Crystal; Space group; Functional; Remark; Result
CrZrSe3F; P3m1; r2SCAN+rVV10; the magnetic order is undecided; "highest magnetic moment on any atom 2.99 μ_B; magnetization 0.30 T; E(lowest non-FM order) − E(FM) 0.0 meV per magnetic atom"
Sr3Cu2O4; Cmcm; DFT (r2SCAN); -; "highest magnetic moment on any atom 0.47 μ_B; E(lowest non-FM order) − E(FM) -74 meV per magnetic atom"
Cr7Ge; C2/m; DFT (r2SCAN); -; "highest magnetic moment on any atom 2.71 μ_B; magnetization 0.00 T; unsigned degree of spin polarisation at EF 0.00 %"
FeTiB2O6; P-1; r2SCAN+U; the magnetic order is undecided; "highest magnetic moment on any atom 3.41 μ_B; magnetization 0.45 T; E(lowest non-FM order) − E(FM) 0.0 meV per magnetic atom"
Mg3Mn2N4; Cmcm; DFT (r2SCAN); -; "highest magnetic moment on any atom 3.13 μ_B; magnetization 0.00 T; E(lowest non-FM order) − E(FM) -156 meV per magnetic atom"
Cu2TiO4; C2/c; r2SCAN+U+rVV10; -; "highest magnetic moment on any atom 0.64 μ_B; magnetization 0.00 T; E(lowest non-FM order) − E(FM) -62 meV per magnetic atom"
Cd3NiCr8S16; Cc; DFT (r2SCAN); -; "highest magnetic moment on any atom 2.80 μ_B; magnetization 0.49 T"
K2CoO3; Cmcm; r2SCAN+U; -; "highest magnetic moment on any atom 2.85 μ_B; magnetization 0.00 T; E(lowest non-FM order) − E(FM) -327 meV per magnetic atom"
CuNiFeKrS4; P1; r2SCAN+rVV10; the magnetic order is undecided; "highest magnetic moment on any atom 3.38 μ_B; magnetization 0.07 T; unsigned degree of spin polarisation at EF 28 %; E(lowest non-FM order) − E(FM) -146 meV per magnetic atom"
TiVPt2; I4/mmm; DFT (r2SCAN); -; "highest magnetic moment on any atom 1.84 μ_B; magnetization 0.00 T; unsigned degree of spin polarisation at EF 0.00 %; E(lowest non-FM order) − E(FM) -106 meV per magnetic atom"
Li2TcCl6; P-31m; DFT (r2SCAN); -; "highest magnetic moment on any atom 2.02 μ_B; magnetization 0.00 T; E(lowest non-FM order) − E(FM) -17 meV per magnetic atom"
LiMnC; Pbcm; DFT (r2SCAN); -; "highest magnetic moment on any atom 2.50 μ_B; magnetization 0.00 T; unsigned degree of spin polarisation at EF 0.00 %; E(lowest non-FM order) − E(FM) -56 meV per magnetic atom"